Simulation summary

ZrNb2Si2C5 (P3m1, no. 156), germanium replacing carbon (Ge_C) (next to 3 Nb and 1 Si), 1 in every 20 substituted; DFT-PBEsol; density of states within about 0.4 eV of the Fermi energy: 0.298 states/eV per atom
Mg4Zn4S5Se3 (P3m1), neutral Zn vacancy (site 1 of 4), 48-atom cell, from the pure elements; AM05 (remark: doubtful: it includes the strain energy of another functional's geometry); ΔE_f: 4.1 eV
K5AuI4 (I4/mmm, no. 139), neutral vacant potassium site (Va_K) (next to 4 Au and 2 I), cell size N_atoms = 30; SCAN+rVV10 (remark: doubtful); calculated max. energy gap near E_F: 3.130 eV
Ta2NbRu2Cu (P4mm), (110) surface, 6.4 Å film; DFT (LDA); calculated electronic band gap: 0.0 eV
Ti5In (P-62m), (10-10) surface, 4.4 Å film; DFT-PBEsol; E_surf: 2.2 J m⁻²
wolframite-type InVO4 (P2/c), (001) surface, 4.9 Å film; N12; ionisation energy: 8.0 eV
NbWMo2Te8 (P-6m2), Bi substituting for Te (site 1 of 4), 1 in 32; DFT-HSE06 (remark: doubtful: the cells may differ in a second way, such as a distortion that only some of them made, so their differences needn't come from the stated change); density of states within about 0.4 eV of the Fermi energy: 0.300 states/eV per atom
Sr3Cr2O8 (100) surface (C2, no. 5), 12.9 Å slab; DFT-PBEsol; work function Φ: 3.1 eV
BaNi2Ge (P63/mmc, no. 194); DFT-PBEsol; density of states within about 0.4 eV of the Fermi energy: 0.710 states/eV per atom
Sc2MnS4 (C2/m, no. 12), arsenic replacing sulfur (As_S) (4-fold site), 1 in every 16 substituted; MACE-MPA-0 (machine-learned potential); ΔE_sub: 2.2 eV
TaNi3 (0001) surface (P63/mmc, no. 194), 8.5 Å slab; DFT-HSE06; calculated electronic band gap: 0.0 eV
BaAlGe (P63/mmc, no. 194), rubidium replacing barium (Rb_Ba) (site 1 of 2), 1 in every 16 substituted; DFT-HSE06; density of states within about 0.4 eV of the Fermi energy: 0.393 states/eV per atom